Simulation summary

1. KF5 in P1: r²SCAN D_calc 2.28 g/cm3
2. SrCu2As2 in I4/mmm: r²SCAN D_calc 6.38 g/cm3
3. TiFe4Al3 in P4/mmm: r²SCAN D_calc 5.94 g/cm3
4. Hf2NbAg in P4/mmm: r²SCAN (remark: elastically unstable) D_calc 11.7 g/cm3
5. Fe7Ge in I4/mmm: r²SCAN (remark: elastically unstable) D_calc 7.93 g/cm3
6. Ba2Zn4GaSn3 in P-4m2: r²SCAN D_calc 6.48 g/cm3
7. Ti2V2Ir in I4/mmm: r²SCAN D_calc 8.86 g/cm3
8. Pt4Cu2In2B in I4/mmm: r²SCAN (remark: elastically unstable) D_calc 14.3 g/cm3
9. FeInVF6 in C2: r²SCAN+U D_calc 3.73 g/cm3
10. UFeGa in P-62m: r²SCAN D_calc 11.7 g/cm3
11. MgMoF6 in C2/m: r²SCAN+U+rVV10 D_calc 3.90 g/cm3
12. CrUS3 in Pnma: r²SCAN D_calc 6.48 g/cm3 [measured: density 6.5 g/cm³ (ScYS3 type, single crystal, directly measured, not X-ray density)]
13. SrLa6In5 in Immm: r²SCAN D_calc 6.39 g/cm3
14. ordered Ga0.5Al0.5PS4 in P222: r²SCAN+rVV10 D_calc 2.28 g/cm3
15. LaBN in Cmcm: r²SCAN D_calc 6.33 g/cm3
16. Mg2Ni5ZnB2 in P4/mbm: r²SCAN D_calc 6.57 g/cm3
17. BaLaCuTe2S in Cmcm: r²SCAN+rVV10 D_calc 5.89 g/cm3
18. In3SbS6 in P2_1/m: r²SCAN+rVV10 D_calc 4.76 g/cm3
19. ordered Ba0.1875Sr0.0625Ca0.75 in P4/mmm: r²SCAN D_calc 2.12 g/cm3
20. C12H12EuNaO12 in C222_1: r²SCAN+rVV10 D_calc 2.24 g/cm3
21. Ca5Rh3 in P6_3/mcm: r²SCAN D_calc 4.42 g/cm3
22. Ag6ZnGa5 in C2/m: r²SCAN D_calc 8.72 g/cm3
23. LaFe in Fmmm: r²SCAN+rVV10 (remark: elastically unstable) D_calc 6.20 g/cm3
24. ordered LaIr2Sb1.5As0.5 in P-4m2: r²SCAN D_calc 11.7 g/cm3
25. Mg2MnTaN4 in P2/m: r²SCAN D_calc 6.97 g/cm3
26. Sr2LaRh4Sn3 in P-4m2: r²SCAN D_calc 7.63 g/cm3
27. La3Pd4Ga4 in Immm: r²SCAN (remark: elastically unstable) D_calc 8.24 g/cm3
28. Fe2AlGe in P4/mmm: r²SCAN D_calc 7.14 g/cm3
29. CsPbF5 in Imma: r²SCAN D_calc 4.73 g/cm3
30. Sc3Zr3FeTe2 in P-62m: r²SCAN D_calc 6.24 g/cm3
31. Mg2Mn3ScS8 in C2/m: r²SCAN D_calc 3.06 g/cm3
32. Ba2SrPd4Sn3 in P-4m2: r²SCAN D_calc 7.32 g/cm3